First-principles data

We ran MACE-MPA-0 (machine-learned potential) on neutral interstitial oxygen (O_i) in Al2Ta (Pnma) (24-atom cell, Ta-rich) and found that its formation energy E_f is -2.0 eV.
We ran DFT (r2SCAN) on a neutral sodium vacancy (VNa) (8-fold site) in AlNa3F6 (P21/c) (40-atom cell, from the pure elements) and found that its formation energy E_f is 7.2 eV.
We ran r²SCAN+D3(BJ) on neutral interstitial oxygen (O_i) in Ti3HfC2N2 (R-3m) (32-atom cell, from the pure elements) and found that its formation energy E_f is 2.1 eV.
When a neutral Pt-on-Si antisite (4-fold site) in Sr2Pt4Si3 (C2) (36-atom cell, from the pure elements) is calculated with DFT (r2SCAN) (remark: doubtful: the cells may differ in a second way, such as a distortion that only some of them made, so their differences needn't come from the stated change), the formation energy E_f is 1.1 eV.
We ran hybrid DFT (HSE06) on a neutral tin vacancy (VSn) (site 2 of 2) in Sn5InY8 (I-4) (28-atom cell, from the pure elements) (remark: doubtful: it includes the strain energy of another functional's geometry) and found that its formation energy E_f is 2.8 eV.
We ran PET-OMat-S (machine-learned potential) on a neutral Fe-on-Ni antisite in FeNi2 (P-3m1) (27-atom cell, Fe-rich) and found that its formation energy E_f is 0.0 eV.
We ran optB86b-vdW on a neutral Hf-on-Ti antisite (site 1 of 4) in HfTi9Ge6 (P312) (32-atom cell, from the pure elements) (remark: doubtful: it includes the strain energy of another functional's geometry) and found that its formation energy E_f is -0.1 eV.
When neutral interstitial hydrogen (H_i) in Pb8S5Se3 (Pmm2) (32-atom cell, from the pure elements) is calculated with r²SCAN+rVV10, the formation energy E_f is 1.3 eV.
When a neutral Mn-on-Ti antisite (8-fold site) in Ti3MnPd4 (P4/mmm) (32-atom cell, from the pure elements) is calculated with SevenNet-0 (machine-learned potential), the formation energy E_f is 0.9 eV.
When a neutral Hf-on-Al antisite (site 2 of 4) in Sc3HfAl8 (Cm) (36-atom cell, from the pure elements) is calculated with DFT-PBEsol, the formation energy E_f is 1.7 eV.
When a neutral indium vacancy (VIn) in In2ZnY (P4/mmm) (32-atom cell, from the pure elements) is calculated with hybrid DFT (HSE06) (remark: doubtful: it includes the strain energy of another functional's geometry), the formation energy E_f is 1.7 eV.
When neutral antisite niobium on the tantalum sublattice (NbTa) in NbTaCN (P63mc) (32-atom cell, from the pure elements) is calculated with PET-MAD-S 1.6 (machine-learned potential), the formation energy E_f is 0.1 eV.
We ran DFT-PBEsol on a neutral selenium vacancy (VSe) (site 5 of 5) in a sheet of Sn4TiSe10 (30-atom cell, from the pure elements) and found that its formation energy E_f is 1.0 eV.
We ran DFT-PBEsol on a neutral phosphorus vacancy (VP) in GaNb4C2P (P-6m2) (32-atom cell, from the pure elements) and found that its formation energy E_f is 2.9 eV.
We ran r²SCAN+D4 on a neutral silver vacancy (VAg) (site 1 of 3) in GaAg3Ba4 (Pmm2) (32-atom cell, from the pure elements) and found that its formation energy E_f is 0.7 eV.
When the neutral cesium self-interstitial (Cs_i) in CoScCs2Br6 (P-3m1) (30-atom cell, from the pure elements) is calculated with DFT (r2SCAN), the formation energy E_f is 1.3 eV.
We ran hybrid DFT (HSE06) on a neutral selenium vacancy (VSe) in AgMgCsSe2 (C2/m) (30-atom cell, from the pure elements) (remark: doubtful: it includes the strain energy of another functional's geometry) and found that its formation energy E_f is 3.0 eV.
When a neutral aluminum vacancy (VAl) (next to 4 Rh and 4 Ru) in Al3RhRu2 (P4/mmm) (24-atom cell, from the pure elements) is calculated with MACE-MPA-0 (machine-learned potential), the formation energy E_f is 3.9 eV.
We ran DFT (r2SCAN) on a neutral lanthanum vacancy (VLa) in PtLa (Cmcm) (24-atom cell, La-rich) and found that its formation energy E_f is 3.5 eV.
When a neutral carbon vacancy (VC) (site 1 of 2) in Ru2Ti5C3 (R-3m) (40-atom cell, from the pure elements) is calculated with r²SCAN+SOC (remark: doubtful: it includes the strain energy of another functional's geometry), the formation energy E_f is 1.9 eV.
When a neutral copper vacancy (VCu) in BiSnCu (F-43m) (24-atom cell, from the pure elements) is calculated with DFT-PBEsol (remark: doubtful), the formation energy E_f is -0.2 eV.
When a neutral Ga vacancy (site 5 of 5) in InGa5P3As3 (P3m1) (36-atom cell, from the pure elements) is calculated with PET-OMAD-S (machine-learned potential), the formation energy E_f is 3.4 eV.
When a neutral germanium vacancy (VGe) in PdTiGe (P-6m2) (36-atom cell, from the pure elements) is calculated with DFT (r2SCAN), the formation energy E_f is 2.8 eV.
We ran PET-OMat-S (machine-learned potential) on a neutral Au vacancy (next to 8 Au, 1 Hf and 3 In) in HfAu6In (C2/m) (32-atom cell, from the pure elements) and found that its formation energy E_f is 0.3 eV.
We ran LAK on a neutral aluminum vacancy (VAl) (site 3 of 3) in Al5Cu (P-6m2) (24-atom cell, Cu-rich) (remark: doubtful: it includes the strain energy of another functional's geometry) and found that its formation energy E_f is 0.7 eV.
We ran SevenNet-l3i5+D3(BJ) (machine-learned potential) on the neutral yttrium self-interstitial (Y_i) in Y2Mg3Si3N8 (Pm) (32-atom cell, from the pure elements) and found that its formation energy E_f is 2.3 eV.
We ran DFT-PBEsol on a neutral phosphorus vacancy (VP) (site 1 of 3) in CuGe2P3 (Cc) (36-atom cell, from the pure elements) and found that its formation energy E_f is 1.4 eV.
We ran hybrid DFT (HSE06) on the neutral indium self-interstitial (In_i) in In5PdY3 (P31m) (27-atom cell, from the pure elements) (remark: doubtful: it includes the strain energy of another functional's geometry) and found that its formation energy E_f is 2.4 eV.
We ran DFT (r2SCAN) on neutral antisite molybdenum on the niobium sublattice (MoNb) (site 2 of 2) in MoNb3N4 (P-6m2) (32-atom cell, from the pure elements) and found that its formation energy E_f is 2.0 eV.
When a neutral Ga interstitial in In3GaAs4 (Pmm2) (32-atom cell, from the pure elements) is calculated with DFT (LDA) (remark: doubtful: it includes the strain energy of another functional's geometry), the formation energy E_f is 1.7 eV.
When the neutral fluorine self-interstitial (F_i) in Ti2CF2 MXene (35-atom cell, from the pure elements) is calculated with DFT (LDA) (remark: doubtful: it includes the strain energy of another functional's geometry), the formation energy E_f is -2.6 eV.
We ran DFT (r2SCAN) on a neutral manganese vacancy (VMn) in Ga2CoMn (I4/mmm) (32-atom cell, from the pure elements) (remark: doubtful: it relaxed to a cell whose proportions differ from the given one's by over 8%) and found that its formation energy E_f is 0.7 eV.